DFT results

[DD-r2SCAN] 4H-SiC, silicon vacancy, k configuration on the Si sublattice, M(q = -2) = 2 μ_B, M(q = -3) = 1 μ_B (remark: such values missed their lab check): reorganization energy in charge state -2, from the optimized geometry of charge state -3 = 0.36 eV, Huang–Rhys factor for lattice relaxation after the charge-state change -3 → -2, evaluated in charge state -2 = 4.9, effective phonon energy ħΩ in charge state -2, along the -2/-3 configuration coordinate = 66 meV, reorganization energy in charge state -3, from the optimized geometry of charge state -2 = 0.37 eV, Huang–Rhys factor for lattice relaxation after the charge-state change -2 → -3, evaluated in charge state -3 = 4.7, effective phonon energy ħΩ in charge state -3, along the -2/-3 configuration coordinate = 70 meV
[ωB97M-V//PBE0-D3(BJ)] gas-phase reaction SbH2Et → SbH2 + Et: enthalpy of bond dissociation at 298 K = 222.8 kJ mol⁻¹, G(products) − G(reactants) at 298 K and 1 bar = 171 kJ mol⁻¹, G(products) − G(reactants) at 500 K and 1 bar = 135 kJ mol⁻¹, G(products) − G(reactants) at 700 K and 1 bar = 100 kJ mol⁻¹
[r2SCAN+rVV10] amorphous SiO2 with 4.1 OH per nm², H2 adsorbed on a full inhibitor layer of methanesulfonic acid (bound by MeSO3H + OH* → CH3SO3* + H2O; 3.4 per nm²), 1.45 nm² cell (remark: one patch of a glass that a learned potential made; the slab has a lower form): closest approach of the molecule's H to any surface O atom = 2.67 Å, Bader net charge of the adsorbate = 0.00 e
[LAK on r2SCAN geometries] amorphous In-Ga-O with In:Ga = 3:1, O atom (bonded to 4 In; 3.31 Å from the defect) at interstitial H (charge -1; as a hydroxyl; nearest metals In at 2.6 Å, In at 2.6 Å, In at 3.2 Å, Ga at 3.2 Å and In at 3.3 Å) (remark: such values missed their lab check; a learned potential made the glass; it may ionize in a larger cell; metals trap two of the electrons, and in HSE06 such forms are almost never as stable as charge +1): ¹⁷O C_Q = 2.35 MHz
[optB88-vdW//r2SCAN+rVV10] bare TiN(100), reaction Mo(MeCp)(CO)2(NO) → O* + C8H7MoNO2* (Mo(MeCp)(CO)2(NO) = dicarbonyl(methylcyclopentadienyl)(nitrosyl)molybdenum) at a full inhibitor layer of acetylacetone (enol) (bound by Hacac → C5H7O2* + ½ H2; 3.4 per nm²), less one molecule per cell,, 1.78 nm² cell (remark: not checked against measurements; the top may be a constrained point on the way into the layer): transition-state energy relative to the separated reactants = 0.00 eV, ΔE_TS, inhibited minus uninhibited surface, each at its best site = 2.12 eV
[r2SCAN+rVV10//rev-vdW-DF2] decomposition of surface-bound NH3 to surface-bound NH2 and H on Mo(110) with 8.0 coadsorbed O atoms per nm², supercell area of 1.12 nm² (remark: the same calculation in rev-vdW-DF2 missed its lab check on clean surfaces' barriers; any barrier to entering the layer is left out): transition-state energy relative to the gas-phase reactant = -0.26 eV
[HSE06 ΔSCF] SiO2 on 4H-SiC(1-100), C atom (bonded to 1 H at 1.10 Å and 3 Si at 1.87 to 1.88 Å; 0.2 Å into the 4H-SiC from the interface) in a stack (remark: atoms' shifts narrowly missed their lab check; one small model of the interface): C 1s BE shift (reference: mean peak position inside the 4H-SiC) = 0.20 eV
[r2SCAN meta-GGA] amorphous In-Ga-Zn oxide (In:Ga:Zn = 2:3:1), O atom (neighbours Ga at 1.83 Å (which has 3 O), Ga at 1.90 Å (4 O), In at 2.48 Å (6 O); 3.06 Å from the defect) at an O vacancy holding one H (charge 0; as H on metal; the missing O was bonded to 1 In and 2 Ga; nearest metals Ga at 1.8 Å, Ga at 1.9 Å, In at 2.2 Å, Ga at 3.5 Å and Ga at 3.8 Å) (remark: a learned potential made the glass; this form is never the stable one in HSE06): s contribution to the local spin moment in the PAW sphere = 0.004 electrons, p-electron spin moment of the atom within its PAW sphere = 0.076 electrons
[DFT (PBEsol)] perovskite CaZrO3, (001) film at -1% biaxial strain, space group P21/m, pseudocubic axes a ≤ b (remark: not checked against measurements): lattice parameter a = 3.951 Å, lattice parameter b = 3.951 Å, lattice parameter c = 4.021 Å, formula unit volume V_fu = 62.74 Å³, mean metal–anion–metal bridging angle between octahedra = 144.4 degrees, largest deviation of α, β or γ from 90° = 2.0 degrees
[r2SCAN meta-GGA] a-InGaZnO4, Zn atom (bonded to 5 O; to 4 O without the defect; 3.76 Å from the defect) at an O vacancy holding one H (charge +1; as H on metal; the missing O was bonded to 1 In, 1 Ga and 1 Zn; nearest metals In at 1.9 Å, Ga at 2.3 Å, Zn at 2.4 Å, In at 2.8 Å and In at 3.4 Å) (remark: not checked against measurements; a learned potential made the glass; without the cell's charged background, about 0.2 eV higher per unit of positive charge; with the core hole its sign may differ): initial-state Zn 1s binding energy relative to the average for zinc in the defect-free film = 0.35 eV, defect-induced initial-state shift in the Zn 1s binding energy of the same atom = -0.18 eV
[r2SCAN+rVV10] clean Ge(001)-(2×1), reaction GeCl2(g) → GeCl2* (addition to dangling bonds; the Ge atom bridges the two sites) at the two atoms of one dimer (bare Ge and bare Ge), 2.56 nm² supercell (remark: not checked against measurements): ΔE_rxn from the separated reactants to the product = -1.40 eV
[optB88-vdW//rev-vdW-DF2] reaction 2 IrSi(s) + SiH2I2(g) → 1/2 Ir4Si5(s) + 1/2 SiI4(g) + H2(g) (remark: not checked against measurements): reaction energy without zero-point or thermal corrections = -0.31 eV, free energy of reaction, ΔG_r, at 200 °C and a partial pressure of 1 bar for each gas = -0.43 eV, free energy of reaction, ΔG_r, at 300 °C and a partial pressure of 1 bar for each gas = -0.45 eV, free energy of reaction, ΔG_r, at 400 °C and a partial pressure of 1 bar for each gas = -0.48 eV
[rev-vdW-DF2//r2SCAN+rVV10] AsH3 adsorbed at the fluorinated (-111) face of monoclinic ZrO2, 18.0 F per square nanometre, adsorbed without dissociation, 0.75/nm² (remark: not checked against measurements; the surface is metastable, as it has a lower form; a bond of the surface opens): electronic adsorption energy ΔE_ads, exothermic negative = -0.39 eV
[harmonic transition-state theory on r2SCAN+rVV10//rev-vdW-DF2] reaction Al(N(CH3)2)(iPr-amd)* → Al(N(CH3)2)* + iPr-amd* on Al-terminated θ-CuAl2(001), iPr-amd: N,N'-diisopropylacetamidinate (remark: the same calculation in rev-vdW-DF2 missed its lab check on barriers; the surface itself rearranges; only an estimate, as no saddle converged): log10(k_f/s⁻¹) at 200 °C = -3.1, log10(k_f/s⁻¹) at 300 °C = -0.5, log10(k_f/s⁻¹) at 400 °C = 1.3, log10 of the reverse rate coefficient in s⁻¹ per surface site at 300 °C, for unit coverages of the reacting species = 2.3
[r2SCAN+rVV10] (OH + H)/Si(100)-(2×1) (one pair per dimer, all OH on one side of the row), O atom (in C5H2F6O2; bonded to C, and to Si of the surface; accepting an H bond from O) of reacted hexafluoroacetylacetone (enol) (inserted into a surface Si-Si bond), surface coverage 0.85 nm⁻² (remark: other products may be lower): bond distance R(O–C) = 1.43 Å, O–Si(surf) bond length = 1.67 Å, H···acceptor distance of the hydrogen bond accepted from O = 1.80 Å, perpendicular height above the outermost heavy atom of the adsorbate-free substrate = -0.2 Å
[r2SCAN+rVV10] (2×2)-O_fcc/Ir(111) at θ_O = 0.25, O atom (bonded to C and Al, and to Ir of the surface) of intact adsorbed AlMe2(OiPr), surface coverage 0.98 nm⁻² (remark: at best metastable, as a reacted form is lower): bond distance R(O–C) = 1.47 Å, bond distance R(O–Al) = 1.87 Å, O–Ir(surf) bond length = 2.13 Å, perpendicular height above the outermost heavy atom of the adsorbate-free substrate = 1.0 Å
[rev-vdW-DF2] Al(CH3)3 adsorbed on Al-terminated RuAl(100) precovered with 2.5 acac per nm², 1.61 nm² cell, acac: acetylacetonate (remark: this method missed its lab check on clean surfaces): adsorbate binding energy (negative = attractive) = -1.48 eV
[r2SCAN+rVV10] vacuum-separated Hf0.5Zr0.5O2 (110) slab containing 10 cation layers and constructed from the monoclinic structure (space group P21/c), alternating Hf and Zr planes, bare surfaces (remark: not checked against measurements; the k-mesh can miss a band edge): E_EA from the bulk CB edge on the high-vacuum-level side of the film = 1.86 eV, electron affinity from the bulk CBM at the surface with the lower vacuum level = 1.78 eV
[RPBE at r2SCAN's lattice] bixbyite In2O3, substitutional nitrogen impurity at the oxygen site paired with the indium vacancy, charge +2, C1 symmetry, local vibrational mode: the highest of 3 found about its light atoms (remark: its lab check passed, but had no case like this; the defect has a further local mode, which wasn't calculated): harm. freq. = 1276 cm^-1
[HSE06 hybrid DFT] c-BN, nitrogen vacancy, charge 0, spin 1/2, about D2d symmetry, nucleus: N with 4 B at 1.56 Å, 2.9 Å from the atom with the most spin, mean of 2 alike: principal component of A(¹⁴N) with the smallest absolute value = 0.19 MHz, nitrogen-14 hyperfine interaction tensor eigenvalue with the middle absolute value = 0.24 MHz, largest-magnitude principal value of the ¹⁴N hyperfine tensor = 0.67 MHz, core-polarization correction to the ¹⁴N Fermi-contact hyperfine coupling = 0.01 MHz
[DFT-LDA] monoclinic P21/c Hf0.5Zr0.5O2 with 6.25% cation-site Sm doping and 1.56% of O sites vacant for charge compensation, zero external stress, random alloy modelled by one Hf15Zr15Sm2O63 SQS (remark: not checked against measurements): shortest lattice parameter of the pseudocubic cell = 5.112 Å, pseudocubic lattice parameter b_pc, with a_pc ≤ b_pc ≤ c_pc = 5.171 Å, length of the longest pseudocubic cell edge = 5.267 Å
[r2SCAN+rVV10] free-standing rock-salt (Fm-3m) MgO(100) slab with 8 cation layers, 2×2 supercell, 2 HF adsorbed on each surface per 35 Å² cell (remark: not checked against measurements): surface relaxation of the metal-layer spacing d_1,2 compared with the bulk crystal (first layer outermost, mean of both surfaces) = 3.8 %, surface relaxation of the metal-layer spacing d_2,3 compared with the bulk crystal (first layer outermost, mean of both surfaces) = -0.2 %, surface relaxation of the metal-layer spacing d_3,4 compared with the bulk crystal (first layer outermost, mean of both surfaces) = 0.1 %, surface relaxation of the metal-layer spacing d_4,5 compared with the bulk crystal (first layer outermost, mean of both surfaces) = 0.0 %
[LC-ωPBE-D3(BJ)/SMD//B3LYP-D4] the aqueous cleavage of the Ti-O bond of Ti(OH)2F-OTi(OH)3 (a cluster model of TiO2) by H3PO4, 3 further explicit waters, etchant at 1 mol/L, an alternative to the lowest path found, a path on which the metal first binds the new group (remark: this method missed its lab check; rough, as a constrained structure stands in for a saddle; the metal has fewer neighbors than in many solids, so may react far more easily than its film; the metal may hold too few waters; ωB97M-V's barriers on metals are below measured ones; forms with a further bridge, which can be much lower, were left out): ΔG‡(25 °C, largest rise from reactants or any earlier minimum) = 50.4 kJ mol⁻¹
[r2SCAN meta-GGA] amorphous In-Ga-O with In:Ga = 1:2, Ga atom (neighbours O at 1.84, 1.85 and 1.87 Å; H at 1.56 Å; nearest metal Ga at 2.96 Å; 1.56 Å from the defect) at an O vacancy holding two H (charge 0; as two H on metals; the missing O was bonded to 4 Ga; nearest metals Ga at 1.6 Å, Ga at 2.1 Å, Ga at 2.3 Å, Ga at 2.3 Å and Ga at 3.2 Å) (remark: not checked against measurements; a learned potential made the glass; with the core hole its sign may differ): initial-state Ga 1s binding energy relative to the average for gallium in the defect-free film = -0.01 eV, defect-induced initial-state shift in the Ga 1s binding energy of the same atom = -0.17 eV
[PBEsol (partly with r2SCAN force constants) + T-matrix and Boltzmann transport] zinc-blende AlP (space group F-43m), Ge on Al's site, charge +1, no free-carrier scattering, 1e20 defects/cm³ (remark: the same calculation in r2SCAN missed its lab check on dopants that give free carriers): avg. phonon-defect scattering rate (ΔM only, f = 1 THz) = 0.14 ns⁻¹, avg. phonon-defect scattering rate (ΔM only, f = 1.5 THz) = 0.95 ns⁻¹, avg. phonon-defect scattering rate (ΔM only, f = 2 THz) = 5.1 ns⁻¹, avg. phonon-defect scattering rate (ΔM only, f = 3 THz) = 88 ns⁻¹, avg. phonon-defect scattering rate (ΔM only, f = 4 THz) = 44 ns⁻¹, avg. phonon-defect scattering rate (ΔM only, f = 6 THz) = 28 ns⁻¹
[ωB97X-D3(BJ)] gas-phase reaction between WO2Cl2 and NH3 yielding the addition product W(NH2O)(OH)Cl2: hydrogen–nitrogen distance across the broken bond in the product = 3.90 Å, H-N Mayer BO (cleaved bond, product) = 0.00, r_H–O (new bond, product geometry) = 0.97 Å, H–O Mayer bond order in the product (new bond) = 0.93, r_N–O (new bond, product geometry) = 1.42 Å, N–O Mayer bond order in the product (new bond) = 0.95
[optB88-vdW//r2SCAN+rVV10] wurtzite CoO(0001) with 5.7 bridging OH per nm² (a model of cobalt's native oxide), carrying the product of MoCl5 → MoCl4* + Cl*, reaction MoCl4* + H2 → MoHCl3* + HCl, surface cell area 1.40 nm² (remark: not checked against measurements; other bonds change too; the precursor's own reaction is doubtful; this method nearly closes the oxide's gap): reaction energy with the products still adsorbed, referenced to the separated reactants = 0.48 eV, reaction energy from the separated reactants to the separated products = 1.41 eV, energy cost of desorbing the volatile by-product = 0.93 eV
[RPA+rSE@PBEsol//r2SCAN+rVV10] AlMe2Cl adsorbed on hydroxylated rutile SnO2(110), with 4.7 terminal OH and 4.7 bridging OH per nm², adsorbed without dissociation, 0.78/nm² (remark: not checked against measurements; depends on the slab's thickness; counts from the monomer, though the vapour can be largely dimers; at best metastable, as a reacted form is lower in r2SCAN+rVV10; a bond of the surface opens): electronic adsorption energy ΔE_ads, exothermic negative = -1.77 eV
[harmonic transition-state theory on RPBE//rev-vdW-DF2] the reaction SiH3SiH2* → SiH3* + SiH2* on Si-terminated tetragonal WSi2(112) (remark: no saddle, as the path falls straight to the products): log10(k_f/s⁻¹) at 200 °C = 6.6, log10(k_f/s⁻¹) at 300 °C = 7.5, log10(k_f/s⁻¹) at 400 °C = 8.2, log10 of the reverse rate coefficient in s⁻¹ per surface site at 300 °C, for unit coverages of the reacting species = 3.9
[r2SCAN+rVV10] (001)-(2×1) surface of Si with a Ge surface layer one atom thick, clean away from the reaction site, reaction In(CH3)2* → InCH3* + CH3* (decomposition of an adsorbed fragment; the group's CH3 moves to a surface Ge atom that is three or more bonds from its site, and its In atom bonds to a surface Ge atom that is two bonds from its site) at the two atoms of one dimer (Ge-In(CH3)2 and Ge-CH3), 2.36 nm² supercell: d(C–Ge) at the TS (bond formed) = 2.44 Å, d(In–Ge) at the TS (bond formed) = 4.20 Å, transition-state interatomic distance of the In–C bond broken in the reaction = 2.32 Å, lower bound on the imaginary vibrational wavenumber of the transition state = 143 cm^-1
[HSE06 on r2SCAN geometries] Si3Ge (P-4m2) with B on 4.17% of the Si sites (1.5×10²¹ cm⁻³), ordered alloy, periodic array of neutral dopants, site beside 4 Si, at the undoped r2SCAN lattice, site symmetry -42m, no spin-orbit coupling (remark: this method missed its lab check; another form is close in energy, and other methods may prefer it): calculated hole-induced band gap change in the pristine host (jellium model, equal carrier density) = -0.002 eV, optical mass of the pristine host at the same hole density with compensating jellium = 0.374 mₑ, unscreened plasma energy of the undoped host at the same hole concentration with a jellium background = 2.36 eV
[optB88-vdW//rev-vdW-DF2] Ta(HBr)(NH2)Br2/ε-TaN(10-11) (N-terminated surface) (remark: the same calculation in rev-vdW-DF2 missed its lab check; some starts fell apart, so it may be short-lived): formation energy w.r.t. Ta(s) + HBr(g) + NH3(g) + H2(g) = -5.97 eV